PBE+D3 run on PbSi3C4 [#215] (remark: doubtful: it includes the strain energy of another functional's geometry) finished: energy relative to the ordered Amm2 structure = -31.80 meV per atom
DFT-r2SCAN run on LiMg2 [P-3m1], +2.25% uniaxial strain along [11-20] finished: mean density of states in a window of roughly ±0.2 eV centred on E_F = 0.382 states/eV per atom
DFT-PBEsol run on cubic PbTiO3 [Pm-3m], started as Pm-3m finished: ΔE relative to P4mm = 15.92 meV per atom
vdW-DF-cx run on indium copper oxide (InCuO) [#13], [100] axis strained by +4.5%, remaining dimensions unchanged finished: theoretical VBM–CBM gap = 0.00 eV